Calculated properties

With r2SCAN, we obtain for substitutional Zr on the Mo site in amorphous MoN (sample mean, one value per site) (remark: not checked against measurements; a learned potential made the glass; the glass settled further at some sites; sites were chosen for an easy hop of the host's atom) a migration barrier into a neighboring Mo vacancy of 0.73 eV.
With ωB97M-V/SMD//B3LYP-D4, we obtain for the cleavage of the Si-C bond of SiF3-CH2OH by water in aqueous solution, with SiF3-CH2OH as a cluster model of a low-k film as made or after a plasma (pure water, 3 explicit water molecules added, via the associative pathway) (remark: this method missed its lab check) an Eel(reactant complex) − Eel(separated reactants) of -28.0 kJ mol⁻¹, an electronic energy of TS1 (Si–O bond formation and H transfer) relative to the separated reactants of 2.3 kJ mol⁻¹, an electronic energy of INT (adduct) relative to infinitely separated reactants of -54.2 kJ mol⁻¹, an electronic energy of the second transition state relative to the separated reactants (Si-O forms, Si-C breaks and H transfer) of 84.4 kJ/mol and an electronic energy change from the isolated reactants to the product complex of -157.3 kJ mol⁻¹.
With r²SCAN ΔSCF on r²SCAN+rVV10 geometries, we obtain for a C atom (in C5H2F5O2; bonded to 3 F and C) of reacted hexafluoroacetylacetone (enol) (split into C5H2F5O2 (on Al and N) and F (on Al)) on clean AlN(10-10) slab (surface coverage 1.08 nm⁻²) (remark: not checked against measurements; other products may be lower) an initial-state part of the C 1s shift (relative to C bonded to 3 F and C in gaseous Hhfac, 1.34, 1.34, 1.34 and 1.52 Å from its heavy neighbours) of -0.02 eV.
Calculations on the reaction O-H* + SiH3(NiPr2) → O-SiH3* + HNiPr2 (first ligand exchange) on α-Al2O3(0001), hydroxylated with 5.1 nm⁻² terminal OH and 5.1 nm⁻² bridging OH (A = 1.37 nm² per surface cell) with transition-state theory on r²SCAN+rVV10 (remark: this method missed its lab check on barriers) yield a log10 k (s⁻¹) for barrier crossing from the adsorbed state, 100 °C of 3.6, a log10 k (s⁻¹) for barrier crossing from the adsorbed state, 200 °C of 5.5, a log10 k (s⁻¹) for barrier crossing from the adsorbed state, 300 °C of 6.7 and a log10 k (s⁻¹) for barrier crossing from the adsorbed state, 400 °C of 7.6.
With PBEsol on HSE06 geometries, we obtain for an O vacancy (charge 0; 4.0 Å into the amorphous In3GaZn2O8 from the interface; nearest its centre are O at 1.5 Å, In at 2.0 Å and Zn at 2.1 Å) in a stack of amorphous HfO2 on amorphous In3GaZn2O8 (remark: atoms' shifts narrowly missed their lab check; one small model of the interface; includes a wider rearrangement of the stack; atoms move off their sites; the defect has rebonded away from its first site) a defect-induced initial-state O 1s binding-energy shift for one atom 3.5 Å from the defect center (higher-valued of 2 site types at that distance) of 0.05 eV, an initial-state O 1s BE shift due to the defect for the atom with the 3rd highest of 3 distinct values 3.6 Å from its center of 0.10 eV, an initial-state O 1s core-electron binding energy shift (ΔCEBE) induced by the defect on one atom lying 3.6 Å from its centre, the 2nd of 3 classes at that radius from highest to lowest value of 0.31 eV, a defect-induced O 1s core-level binding energy shift (initial-state approximation, single atom at 3.6 Å from the defect centre, highest-valued of 3 groups there) of 0.45 eV and an initial-state In 3d binding energy shift due to the defect, for a single atom 3.6 Å from the defect centre of 0.22 eV.
With r2SCAN, we obtain for Sn on Ga's site next to a vacancy of Ga in InGaZnO4 in P2/m (with its cations ordered, net spin 2 μB at charge 0 and 1 μB at charge -1) (remark: one charge is never the lowest (negative U); the spin is unsure) a ΔQ (0/-1) of 0.96 amu^½ Å and a maximum atomic displacement between charge states 0 and -1 of 0.05 Å.
With r²SCAN+rVV10, we obtain for the reaction Ge-O + CH3OH → Ge-OCH3 + H-O of one molecule with one Ge-O bond in non-crystalline GeO2 (single site chosen for a low-energy product: bond length 1.77 Å, Ge under attack with 4 O neighbors, departing O with 2 Ge neighbors and a bond angle of 111°) (remark: a learned potential made the glass) a theoretical supercell bandgap at the Γ point prior to insertion of the molecule of 3.92 eV and a theoretical Γ-point band gap of the supercell in the pre-reaction complex of 3.63 eV.
With rev-vdW-DF2, we obtain for the band of the Si-O stretch of OH bonded to Si (mixed with the motion of the slab's own bonds; bend of OH bonded to Si; 5 modes per cell) at the reacting site before the step O-Ru(C5H5)(CO)2* + H2O → O-Ru(OH)(CO)2* + CpH (earlier: RuCpEt(CO)2 binds at O-H and loses Et as C2H6) on α-cristobalite SiO2(101) slab bearing 4.9 single silanols (≡Si-OH) per square nanometer of surface (in-plane cell area of 1.6 nm²) an average length of the bonds undergoing the stretching vibration of 1.648 Å.
With PBE0-D4//rev-vdW-DF2, we obtain for solid Cr(C10H21O)3O (C10H21O has SMILES CC(C)(C)C(C)([O-])C(C)(C)C) (molecular solid crystallizing in C2/c, primitive cell containing 4 formula units) (remark: the same calculation in rev-vdW-DF2 missed its lab check on differences between like compounds) an electronic energy change on sublimation (no vibrational terms) of 125.3 kJ mol⁻¹, an approximate solid-to-gas enthalpy change at 298 K (static energy change − 2RT) of 120.4 kJ mol⁻¹ and a ΔE_disp (D4 part of the static sublimation energy) of 157.8 kJ mol⁻¹.
Calculations on a complex of N at the O position and Hf at the Y position in bixbyite Y2O3 (charge -1, spin 1/2, on the Y site with 6 O at a mean 2.28 Å, about C1 symmetry, nucleus: Hf with 1 N at 2.03 Å and 5 O at 2.09 to 2.35 Å, part of the defect, 3.58 Å from the atom with the most spin) with HSE06 (remark: hardly checked against measurements for such a metal; the isotropic part lacks core polarization) yield a smallest-magnitude principal value of the ¹⁷⁷Hf hyperfine tensor of 10.3 MHz, a ¹⁷⁷Hf principal hyperfine coupling constant (middle by magnitude) of 10.6 MHz and a ¹⁷⁷Hf HFC principal value Aii (greatest in magnitude) of 10.8 MHz.
Calculations on a 5-layer stack of MoSe2 in AbA CaC AbA BcB CaC stacking (sites lettered from the bottom, anions in capitals) with optB86b-vdW (remark: not checked against measurements) yield a difference in mean electrostatic potential at the atomic sites (layer 2 minus layer 1, counted from the bottom) of 57.9 mV, a difference in mean electrostatic potential at the atomic sites (layer 3 minus layer 2, counted from the bottom) of -50.2 mV, a difference in mean electrostatic potential at the atomic sites (layer 4 minus layer 3, counted from the bottom) of -52.5 mV and a difference in mean electrostatic potential at the atomic sites (layer 5 minus layer 4, counted from the bottom) of -60.1 mV.
Calculations on the dissociation of adsorbed CH3NC into adsorbed CH2NC and H on Si/Ti-terminated C54 TiSi2(131) (a < b < c setting) with rev-vdW-DF2 (remark: this method missed its lab check) yield an activation barrier relative to the adsorbed reactant of 0.84 eV.
With CCSD(T)//ωB97X-D3(BJ), we obtain for Cl-atom loss on electron ionization of gaseous TiCl4(NH3) (products: TiCl3(NH3)⁺ + Cl + 2 e⁻) (remark: not checked against measurements; some of this molecule's thresholds have a large triples correction) a thermochemical onset at 0 K of 10.58 eV.
Calculations on a surface Cu atom (bonded to 8 Cu, and to Zr of the adsorbate; 0.3 Å below the adsorbate-free surface's top heavy atom) beside intact adsorbed ZrCl4 on pristine Cu(100) (surface coverage 0.99 nm⁻²) with r²SCAN+rVV10 yield a min. Cu-Cu bond distance of 2.36 Å, a longest Cu–Cu bond length of 2.52 Å and an interatomic distance of the Cu-Zr bond (substrate to adsorbate) of 2.42 Å.
Calculations on an O atom (bonded to 3 Hf at 2.04 to 2.11 Å; 2.5 Å from the defect's centre; 3.8 Å into the amorphous HfO2 from the interface) at an O vacancy (charge +1; spin moment 1 μB; 3.2 Å into the amorphous HfO2 from the interface) in a stack of HfO2/Si(001) interface with r²SCAN ΔSCF on HSE06 geometries (remark: atoms' shifts narrowly missed their lab check; one small model of the interface; the mean of any spin-split line) yield a ΔBE (O 1s, same atom, with defect minus without) of 0.37 eV.
Calculations on an ordered monolayer of the sulfonic acid C10H5F17O3S (R-SO3H → RSO3* + H*, R = 1H,1H,2H,2H-perfluorodecyl, H* on a surface anion) on bare MgO(100) (2.84 molecules per nm², 1 per cell) with BEEF-vdW on rev-vdW-DF2 geometries (remark: this kind of calculation missed its lab check; such changes were mostly too negative) yield a vacuum level shift ΔE_vac on coating, excluding band bending of 1.94 eV.